We ran rev-vdW-DF2 on Ni-terminated δ-Ni2Si(100) with Ta substituted for one Ni atom 0.7 Å below the surface (axes b < a < c) (remark: a host atom moved far off its site) and found that its z(Ta) − z(top atoms of clean surface) is -0.69 Å, its off-center displacement of Ta is 0.59 Å, its distance from the tantalum atom to its nearest nickel neighbor is 2.40 Å, its distance from the tantalum atom to its nearest silicon neighbor is 2.54 Å, its Ta Bader charge is 1.05 e and its greatest distance moved by a host atom is 1.31 Å.

When a single Ta_Al defect 2.3 Å beneath the Al-terminated (001) surface of θ-CuAl2 is calculated with rev-vdW-DF2, the z(Ta) − z(top atoms of clean surface) is -2.23 Å, the off-center displacement of Ta is 0.12 Å, the distance from the tantalum atom to its nearest copper neighbor is 2.66 Å, the distance from the tantalum atom to its nearest aluminum neighbor is 2.74 Å, the Ta Bader charge is 0.14 e and the greatest distance moved by a host atom is 0.31 Å.

We ran rev-vdW-DF2 on a single Ta-for-Al substitution in the surface plane of NiAl(110) with mixed Al/Ni termination and found that its z(Ta) − z(top atoms of clean surface) is 0.03 Å, its off-center displacement of Ta is 0.03 Å, its distance from the tantalum atom to its nearest nickel neighbor is 2.52 Å, its distance from the tantalum atom to its nearest aluminum neighbor is 2.90 Å, its Ta Bader charge is 0.89 e and its greatest distance moved by a host atom is 0.08 Å.

When one Ta atom filling a single Rh vacancy 4.3 Å beneath the Al/Rh-terminated (110) facet of RhAl is calculated with rev-vdW-DF2, the z(Ta) − z(top atoms of clean surface) is -4.23 Å, the off-center displacement of Ta is 0.10 Å, the distance from the tantalum atom to its nearest aluminum neighbor is 2.68 Å, the distance from the tantalum atom to its nearest rhodium neighbor is 2.87 Å, the Ta Bader charge is -0.08 e and the greatest distance moved by a host atom is 0.18 Å.

When Ta_Si in CoSi2(111) (Si-terminated, top-plane site) (Ta relaxes off the site) is calculated with rev-vdW-DF2, the z(Ta) − z(top atoms of clean surface) is -2.01 Å, the off-center displacement of Ta is 2.01 Å, the distance from the tantalum atom to its nearest silicon neighbor is 2.50 Å, the distance from the tantalum atom to its nearest cobalt neighbor is 2.58 Å, the Ta Bader charge is 0.96 e and the greatest distance moved by a host atom is 0.38 Å.

When the Ta_Ru defect 4.6 Å below the Ru(10-10) surface is calculated with rev-vdW-DF2, the z(Ta) − z(top atoms of clean surface) is -4.57 Å, the off-center displacement of Ta is 0.02 Å, the distance from the tantalum atom to its nearest ruthenium neighbor is 2.68 Å, the Ta Bader charge is 1.23 e and the greatest distance moved by a host atom is 0.06 Å.

We ran rev-vdW-DF2 on the Ta_W defect 3.1 Å below the W(100) surface and found that its z(Ta) − z(top atoms of clean surface) is -3.06 Å, its off-center displacement of Ta is 0.01 Å, its distance from the tantalum atom to its nearest tungsten neighbor is 2.75 Å, its Ta Bader charge is 0.72 e and its greatest distance moved by a host atom is 0.02 Å.

When Ta in place of one Ir atom 3.5 Å below the Si-terminated IrSi(011) surface (axes b < a < c) is calculated with rev-vdW-DF2, the z(Ta) − z(top atoms of clean surface) is -3.30 Å, the off-center displacement of Ta is 0.22 Å, the distance from the tantalum atom to its nearest silicon neighbor is 2.60 Å, the distance from the tantalum atom to its nearest iridium neighbor is 2.68 Å, the Ta Bader charge is 1.27 e and the greatest distance moved by a host atom is 0.29 Å.

When one tantalum atom incorporated on the aluminum sublattice of Al3Sc at 2.5 Å below the Al/Sc-terminated (111) face is calculated with rev-vdW-DF2, the z(Ta) − z(top atoms of clean surface) is -2.47 Å, the off-center displacement of Ta is 0.04 Å, the distance from the tantalum atom to its nearest aluminum neighbor is 2.84 Å, the distance from the tantalum atom to its nearest scandium neighbor is 2.89 Å, the Ta Bader charge is -0.67 e and the greatest distance moved by a host atom is 0.10 Å.

When Ta_Al in Al3Ti(110) (Al termination, depth 1.1 Å) is calculated with rev-vdW-DF2, the z(Ta) − z(top atoms of clean surface) is -1.30 Å, the off-center displacement of Ta is 0.20 Å, the distance from the tantalum atom to its nearest titanium neighbor is 2.74 Å, the distance from the tantalum atom to its nearest aluminum neighbor is 2.81 Å, the Ta Bader charge is -0.51 e and the greatest distance moved by a host atom is 0.12 Å.

We ran rev-vdW-DF2 on one Ta atom filling a single Co vacancy 4.1 Å beneath the Al/Co-terminated (110) facet of CoAl (remark: run without spin, though it may be magnetic) and found that its z(Ta) − z(top atoms of clean surface) is -3.94 Å, its off-center displacement of Ta is 0.20 Å, its distance from the tantalum atom to its nearest cobalt neighbor is 2.60 Å, its distance from the tantalum atom to its nearest aluminum neighbor is 2.61 Å, its Ta Bader charge is -0.27 e and its greatest distance moved by a host atom is 0.32 Å.

When Ta_Si in PtSi(011) (Si termination, depth 1.9 Å) (axes b < a < c) is calculated with rev-vdW-DF2, the z(Ta) − z(top atoms of clean surface) is -1.96 Å, the off-center displacement of Ta is 0.24 Å, the distance from the tantalum atom to its nearest platinum neighbor is 2.54 Å, the distance from the tantalum atom to its nearest silicon neighbor is 2.84 Å, the Ta Bader charge is 1.53 e and the greatest distance moved by a host atom is 0.40 Å.

When the Ta_Rh defect 1.8 Å below the Rh(100) surface is calculated with rev-vdW-DF2, the z(Ta) − z(top atoms of clean surface) is -1.74 Å, the off-center displacement of Ta is 0.08 Å, the distance from the tantalum atom to its nearest rhodium neighbor is 2.62 Å, the Ta Bader charge is 1.48 e and the greatest distance moved by a host atom is 0.04 Å.